Computed values

Formula  Symmetry  Case  Theory  Remark  Result
rutile titanium(IV) oxide  -  Os atom occupying a Ti lattice site (OsTi), charge 0, spin 1, about D2h symmetry, nucleus: Ti with 6 O at 1.91 to 2.00 Å, 3.59 Å from the atom with the most spin, mean of 4 alike  HSE06 hybrid DFT  hardly checked against measurements for such a metal  principal ⁴⁷Ti hyperfine value (smallest in size) -0.10 MHz; principal ⁴⁷Ti hyperfine value (middle in size) -0.34 MHz; principal ⁴⁷Ti hyperfine value (largest in size) -1.13 MHz; core-polarization part of the isotropic ⁴⁷Ti hyperfine coupling 0.48 MHz
α-cristobalite SiO2(101) with 4.9 NH2 per nm²  -  etch step (*O)SiF3 + H2O(g) → *OH + SiF3(OH)(g) (H2O breaking the last Si-O back bond; once the site has reacted with 2 HF), periodic slab with a lateral area of 1.63 nm²  transition-state theory on r²SCAN+rVV10  this method missed its lab check on barriers; the surface is metastable, as it has a lower form  log10 of the rate of crossing the barrier in s⁻¹ (from the gas at 1 Torr, per free site, 25 °C) -8.6; log10 of the rate of crossing the barrier in s⁻¹ (from the gas at 1 Torr, per free site, 250 °C) -4.4; log10 of the rate of crossing the barrier in s⁻¹ (from the gas at 1 Torr, per free site, 600 °C) -2.1; log10 of the rate constant of crossing the barrier in s⁻¹ (from the adsorbed state, 25 °C) -6.1; log10 of the rate constant of crossing the barrier in s⁻¹ (from the adsorbed state, 250 °C) 2.1; log10 of the rate constant of crossing the barrier in s⁻¹ (from the adsorbed state, 600 °C) 6.4
SiH3Br + AlH3 → SiH4 + AlH2Br (gas-phase ligand exchange)  -  -  ωB97M-V//ωB97X-D3(BJ)  not checked against measurements  reaction enthalpy at 298 K -77.7 kJ/mol; Gibbs energy of reaction at 100 °C and 1 bar -77.5 kJ/mol; Gibbs energy of reaction at 200 °C and 1 bar -77.4 kJ/mol; Gibbs energy of reaction at 300 °C and 1 bar -77.3 kJ/mol; Gibbs energy of reaction at 400 °C and 1 bar -77.2 kJ/mol
hafnium metal  P6_3/mmc, no. 194  C at a vacancy trap site, C in 6-fold Hf coordination  r2SCAN meta-GGA  -  vibrational energy ħω of C in the fixed host (lowest of three modes) 70 meV; vibrational energy ħω of C in the fixed host (middle of three modes) 72 meV; vibrational energy ħω of C in the fixed host (highest of three modes) 72 meV
Ti2AlC  P6_3/mmc, no. 194  Bi diffusion via vacancies, Al-site substitutional–vacancy pair, vacancy also on the Al site  PBEsol on r²SCAN geometries  not checked against measurements  solute-vacancy binding energy (positive if they attract) 0.24 eV
Hf0.5Zr0.5O2/SiO2 (IL)/Si(001)  -  O vacancy (charge 0; 1.7 Å into the amorphous SiO2 from the SiO2/Hf0.5Zr0.5O2 interface nearest the channel's lower face; nearest its centre are Si at 1.4 Å, Si at 1.5 Å and O at 2.4 Å) in a stack  PBEsol on HSE06 geometries  atoms' shifts narrowly missed their lab check; one small model of the interface  initial-state Si 2p binding-energy shift caused by the defect (one atom 1.4 Å from the defect's centre) -0.06 eV; initial-state Si 2p binding-energy shift caused by the defect (one atom 1.5 Å from the defect's centre) -0.14 eV; initial-state O 1s binding-energy shift caused by the defect (one atom 2.4 Å from the defect's centre) 0.05 eV; initial-state O 1s binding-energy shift caused by the defect (mean over 3 atoms 2.6 Å from the defect's centre) -0.02 eV; initial-state O 1s binding-energy shift caused by the defect (one atom 2.7 Å from the defect's centre) -0.10 eV; initial-state O 1s binding-energy shift caused by the defect (one atom 2.8 Å from the defect's centre, the 3rd highest in value of 3 sorts there) -0.04 eV
cubic SiC (3C, F-43m) with 6.25% of the silicon atoms replaced by oxygen (3.0×10²¹ cm⁻³)  -  periodically arranged neutral dopants, cell fixed to the undoped r2SCAN one, site point group mm2, spin-orbit interaction omitted  r2SCAN meta-GGA  not checked against measurements  dopant scattering potential for electrons (rms matrix element times cell volume, between states 1.44 Å⁻¹ apart and 0.00 eV from the band edge) 30 eV Å³
hydroxylated hexagonal La2O3(0001), with 10.0 OH per nm²  -  those unreacted O-H bonds that were held in place (5 per cell) around the step O-H* + O-HfCl3* → (O)2HfCl2* + HCl (earlier: HfCl4 binds at O-H and loses Cl as HCl), 1.2 nm² cell  finite-field PBEsol  not checked against measurements; one of several forms of this termination; each bond is taken as a local mode  summed infrared intensity of their stretches (before the step, field normal to the surface) 71 km/mol
4H-SiC  P63mc  Si on C's site next to interstitial O, on the quasi-cubic site of C, net spin 1 μB at charge +1 and 0 μB at charge 0  HISS  one charge is never the lowest (negative U); such barriers missed their lab check, and real ones can be far lower  classical capture barrier from the configuration-coordinate curves (electron capture at charge +1) 0.64 eV; Marcus capture barrier (electron capture at charge +1) 0.62 eV; Marcus capture barrier (hole capture at charge 0) 0.07 eV
the gas-phase reaction Hf(CH3O)3Cp + B(OH)(OSiH3)2 → Hf(OB(OSiH3)2)(CH3O)3 + CpH  -  second reactant: a molecular model of boron's hydroxyl; surface modeled: silica  ωB97X-D3(BJ)  -  reaction entropy at 298 K and 1 bar 11.0 J/(mol K)
Ru(0001) slab with an ordered (2×2) overlayer of O adatoms in threefold hcp positions (¼ monolayer)  -  C atom (bonded to 2 H, C and Si) of intact adsorbed Si(nPr)(OMe)3, at a coverage of 0.57/nm²  r²SCAN+rVV10  -  bond length C-H 1.10 Å; bond length C-C 1.54 Å; bond length C-Si 1.85 Å; height above the adsorbate-free surface's top heavy atom 2.9 Å
amorphous oxide of In and Zn in the atomic ratio 1:2  -  O atom (bonded to 3 In and 1 Zn at 2.04 to 2.29 Å), quenched structure 3, no defects  HSE06 on r²SCAN geometries  such values missed their lab check; a learned potential made the glass  quadrupole coupling C_Q of ¹⁷O 2.80 MHz